According to AM05, IrNiCuS4 (Imma) has a density of states within about 0.4 eV of the Fermi level of 0.519 states/eV per atom.
At the vdW-DF3-opt2 level, a neutral Rh vacancy defect (next to 4 Pt, 4 Rh and 4 V) in PtRh2V (Ama2) (supercell size: 32 atoms) shows a density of states within about 0.4 eV of the Fermi level of 0.854 states/eV per atom.
According to HSE06, Ge substituting for Ga (site 2 of 2) in Al3Ga2In3N8 (Cmm2) (on 1 of 4 sublattice sites) has a calculated widest gap near the Fermi level of 1.901 eV and a calculated gap between filled and empty levels of 0.000 eV.
At the r²SCAN+D3(BJ) level, a neutral O interstitial in SrLaPt2P2 (P63/mmc) (36-atom cell) shows a density of states within about 0.4 eV of the Fermi level of 0.276 states/eV per atom.
According to rev-vdW-DF2, Ir2Mo(001) surface (I41/amd) (11.5 Å thick layer) (remark: doubtful: it includes the strain energy of another functional's geometry) has a surface energy of 3.68 J/m².
According to HSE06, CuBaO4 (P-1) has a volume of 14.4 Å³ per atom.
According to LAK, GaW3 (Pm-3n) (remark: doubtful: it includes the strain energy of another functional's geometry) has a formation energy of 0.04 eV per atom.
At the r2SCAN level, MoTi3C3(001) surface (Cmcm) (10.7 Å thick layer) shows a density of states within about 0.2 eV of the Fermi level of 0.304 states/eV per atom.
At the PBEsol+DMFT level, Co2La3Si2N3(100) surface (I4/mmm) (3.8 Å thick layer) shows a largest lasting moment of a d shell in the paramagnet of 0.097 μB and a largest instantaneous moment of a d shell of 1.220 μB.
At the HSE06 level, Ti3Sc5N8 (R-3m) shows a density of states within about 0.4 eV of the Fermi level of 0.210 states/eV per atom, a shear modulus (Hill average) of 196.8 GPa, a Young's modulus (Hill average) of 468.1 GPa, an elastic constant C11 of 512.9 GPa, an elastic constant C12 of 120.6 GPa and an elastic constant C13 of 117.5 GPa.
At the PBEsol level, P substituting for Te in Rb2ZnTe2 (Ibam) (1 in 12) shows a substitution energy of 2.06 eV.
At the r2SCAN level, Sc2PN (P4/mmm) shows a transverse speed of sound in a polycrystal of 5.175 km/s and an elastic Debye temperature of 685.0 K.
At the r2SCAN level, Ca substituting for Ba (site 2 of 2) in hexagonal FeBaO3 (on 1 of 6 sublattice sites) shows a density of states within about 0.4 eV of the Fermi level of 0.228 states/eV per atom, a spin polarisation near the Fermi level of -92.43 %, a net spin moment of the cell of 20 μB and a largest spin moment on one atom of 3.748 μB.
According to HISS+SOC, the (110) surface of TiPd2In (Fm-3m) (9.0 Å film) (remark: doubtful: it includes the strain energy of another functional's geometry) has a surface energy of 1.48 J/m².
According to r2SCAN, a neutral Fe vacancy defect (site 2 of 2) in Pd3PtFe4 (Pmma) (supercell size: 32 atoms) has a density of states within about 0.4 eV of the Fermi level of 0.651 states/eV per atom, a spin polarisation near the Fermi level of -60.83 %, a net spin moment of the cell of 52.47 μB and a largest spin moment on one atom of 3.309 μB.
According to MACE-MPA-0 (machine-learned potential), W substituting for Zr (site 1 of 2) in Ti2Zr3N5 (C2/m) (on 1 of 15 sublattice sites) has a substitution energy of 2.93 eV.